Simulation summary

PbGe2Si5 [Pmm2], pressure: 6 GPa; GFN1-xTB (tight binding); calculated band gap: 0.00 eV
Zr2Co2Li [Immm], uniaxial strain ∥ [010]: -1%; r²SCAN; energy relative to the unstrained cell: 0.738 meV/atom; uniaxial stress, positive in tension: -1.373 GPa
WSnTe4 [Cm]; r²SCAN+rVV10; energy of formation: 0.12 eV per atom
Sn3GeS4 [R3m]; PBEsol; density: 4.970 g/cm³; mean distance to the nearest neighbour: 2.645 Å; lattice constant a: 8.126 Å; lattice constant c: 9.764 Å; mean distance from the S site to its 6 nearest neighbours: 2.861 Å
Sc3HfAg4 [P4/mmm]; PBEsol; volume: 19.2 Å³ per atom
BaWSe3 [Pm-3m]; PET-OMat-S (machine-learned potential); bulk modulus: 70 GPa
MgTa2B6 [P6/mmm]; SCAN (remark: doubtful: it includes the strain energy of another functional's geometry); energy of formation: -0.55 eV per atom
TiMnPtIn [F-43m]; PBEsol (remark: doubtful); calculated band gap: 0.00 eV
FePdPtAu5 [Pmm2]; EAM (force field) (remark: not the ground state; without LO-TO splitting); top optical phonon: 182 cm⁻¹
PbTiGeO5 [C2/c]; MACE-MPA-0 (machine-learned potential); volume: 13.5 Å³ per atom
KLiCdO2 [C2/m]; PBEsol (remark: doubtful); hole mass (harmonic mean over directions): 2.347 m_e
Mg2PbZn2Te5 [R3m]; vdW-DF-C09; mean electron mass: 0.84 electron masses
Au3Ag [I4/mmm]; r²SCAN; density: 16.61 g/cm³; mean distance to the nearest neighbour: 2.907 Å; lattice constant a: 4.111 Å; lattice constant c: 8.266 Å; mean distance from the Ag site to its 12 nearest neighbours: 2.912 Å
orthorhombic BeSiN2, (001) biaxial strain, ε = +1.5%; rSCAN; mean electron mass: 0.48 electron masses
Sn5SSe9 [P3m1]; LDA; calculated band gap: 0.54 eV
In2Se [P-3m1]; BEEF-vdW; density of states within about 0.2 eV of the Fermi level: 0.301 states/eV per atom; mean Fermi velocity: 8.804 10⁵ m/s
BiSF [P3m1]; rev-vdW-DF2; energy of formation: -1.34 eV per atom
InGaP2 [P3m1], (0001) biaxial strain, ε = -3%; WC; calculated smallest direct gap: 0.638 eV [lab value: unstrained Ga0.5In0.5P (alloy, F-43m): band gap = 1.98 eV]
Lu2ScAlO6 [C2/m], +3% [010] uniaxial strain, lateral dimensions fixed; N12; hole mass (harmonic mean over directions): 1.344 m_e
Zr5Cd2C3 [R-3m]; LDA; volume: 16.4 Å³ per atom
LN-type ZnSnO3, under biaxial strain of +1.5% in the (11-20) plane, other dimensions fixed; PBEsol; mean electron mass: 0.17 electron masses
YFe2C2 [I4/mmm]; AM05+U; density of states within about 0.2 eV of the Fermi level: 0.516 states/eV per atom
Cs2Na2Mg4Sb3As [I4mm]; HSE06; elastic Debye temperature: 165.2 K
ScGe3BiTe6 [R3m], at 4 GPa; rev-vdW-DF2; volume: 27.0 Å³ per atom
hcp Pd [P63/mmc]; r²SCAN; lowest optical phonon at the zone centre (negative if imaginary): 62.54 cm⁻¹
Ca2Ni3P [R-3m]; r²SCAN; density of states within about 0.2 eV of the Fermi level: 0.500 states/eV per atom
Rb2HfCl4Br2 [C2/m]; HSE06; energy of formation: -2.04 eV per atom
FeSnAl [I4mm], on the lattice of FeGaAl; PBEsol+DMFT; largest lasting moment of a d shell in the paramagnet: 0.537 μB; largest instantaneous moment of a d shell: 1.639 μB; mass enhancement of the quasiparticles: 1.998
1T-HfSe2 [P-3m1], uniaxial strain ∥ [0001]: +3%; vdW-DF2; hole mass (harmonic mean over directions): 0.283 m_e; energy relative to the unstrained cell: 1.838 meV/atom; uniaxial stress, positive in tension: 0.675 GPa
NpB2C [R-3m]; HISS; calculated band gap: 0.00 eV
chalcopyrite CdSiAs2 [I-42d], at 2 GPa; PBEsol; calculated smallest direct gap: 0.772 eV [lab value: CdSiAs2 (I-42d) at ambient pressure: band gap = 1.6 eV]
Mn2Co4AlSi [R-3m]; HSE06; density of states within about 0.2 eV of the Fermi level: 0.447 states/eV per atom; spin polarisation near the Fermi level: -40.54 %; largest spin moment on one atom: 3.696 μB